Task: estimate the r2SCAN+U result for F6 K2 Mn1 Na1 in I4/mmm (remark: the magnetic order is undecided).
Answer: maximum local magnetic moment 3.29 μ_B, J$_s$ 0.33 T and energy by which FM order is favored over the best competing order 0.0 meV per magnetic atom

Q: What does rev-vdW-DF2 give for Cl2 H1 K1 in P6$_3$/mmc?
A: The magnetic moment is 0.00 μ_B/atom.

Q: What does DFT-r2SCAN give for F1 Li1 in P6$_3$/mmc?
A: The G-modulus is 53 GPa and the E-modulus is 130 GPa.
Measurements on F1 Li1 (Fm-3m) find a shear modulus of 49 GPa and a Young's modulus of 91 GPa.

Q: What does DFT-PBE give for As2 Ba2 Cd1 in Cmc2$_1$?
A: The formation energy per atom is -0.97 eV atom⁻¹.

Task: estimate the r2SCAN+rVV10 result for Ag2 K2 S4 Ti1 in C222.
Answer: formation energy per atom -1.13 eV atom⁻¹

Q: What does PBEsol, Reuss's bound at 300 K give for Lu3 N2 O4 Ta1 in P1?
A: The Reuss-averaged bulk modulus at 300 K (PBEsol) is 162.8 GPa.

Q: What does r2SCAN+rVV10 give for B1 Be2 F3 H4 in P2$_1$/c?
A: The formation energy per atom is -1.63 eV atom⁻¹.

Q: What does DFT-r2SCAN give for Ge1 Li2 Sr1 in Pmmn?
A: The volume per atom is 23.0 Å3/atom.

Task: estimate the DFT-r2SCAN result for B1 Ga2 Ti6 in P$\bar{6}$2m.
Answer: bulk modulus K 140 GPa

Q: What does DFT-PBE give for KAuF4 in I41/a?
A: The magnetic moment is 0.00 μ_B/atom.

Task: estimate the DFT-r2SCAN result for Ga2 H7 Na1 in R$\bar{3}$.
Answer: formation energy per atom -0.04 eV atom⁻¹

Q: What does DFT-PBE give for Ta3Fe3B2C in P-62m?
A: The magnetic moment is 0.00 μ_B/atom.

Q: What does r2SCAN (on a learned potential's structures, which DFT didn't relax again where its forces were small, with any size correction from that potential's own relaxations) give for Br6 Cs2 Li1 Sc1 in Fm$\bar{3}$m (ion: Br, by: vacancy, directions: 1)?
A: The E$_m$(V_Br) along the lowest-barrier path is 0.68 eV.

Task: estimate the DFT-r2SCAN result for H4 K2 Mg1 in I4/mmm (element: H).
Answer: average binding energy of the H atoms 0.77 eV atom⁻¹, volume expansion on H insertion, relative to the empty host -32.2 %, ΔE vs. competing phases (all H extracted) 200 meV atom⁻¹ and energy above the convex hull with all hydrogen removed 200 meV atom⁻¹

Q: What does DFT-r2SCAN give for GdZrTeI5 in P1?
A: The magnetic moment is 0.88 μ_B/atom.

Task: estimate the DFT-r2SCAN result for Mn4 Pb1 Sb3 in Cmcm.
Answer: volume per atom 22.1 Å3/atom

Q: What does PBE+D3 give for (H2SO4)2(N3S4)(HSO4) in P1?
A: The volumetric mass density is 2.04 g/cm3.

Task: estimate the PBEsol+DMFT at 600 K result for LiV3O6 in Pnnm (double counting: following, kelvin: 600).
Answer: proportion of states on the magnetic ions at the poorer edge of the DMFT band gap, defined as 0 if the gap is absent or set by a broad band 76 %

Q: What does DFT-r2SCAN give for Ga1 Ir1 Sc1 in P$\bar{6}$2m?
A: The formation energy per atom is -0.92 eV atom⁻¹.

Task: estimate the DFT-r2SCAN result for Fe5 Hf1 in R$\bar{3}$m.
Answer: volume per atom 13.4 Å3/atom

Q: What does r2SCAN+D4 give for Br5 Nb1 in P$\bar{1}$?
A: The magnetic moment is 0.00 μ_B/atom.

Q: What does DFT-r2SCAN give for Fe4 Hf1 N5 in P3m1?
A: The maximum local magnetic moment is 3.27 μ_B, the J$_s$ is 0.00 T, the Fermi-level spin polarization magnitude is 0.0 % and the energy by which FM order is favored over the best competing order is -476 meV per magnetic atom.

Q: What does DFT-r2SCAN give for Li1 O2 V1 in C2/m?
A: The maximum local magnetic moment is 1.41 μ_B and the J$_s$ is 0.00 T.

Task: estimate the DFT-r2SCAN result for Li4 O7 Os2 in P$\bar{1}$.
Answer: maximum local magnetic moment 1.10 μ_B, J$_s$ 0.00 T and energy by which FM order is favored over the best competing order -262 meV per magnetic atom